Calculated properties

Crystal & Space group & Functional & Theoretical energy band gap [eV] \\
\hline
LaCuZnP$_{2}$ & P3m1 & DFT-HSE06 & 0.49 \\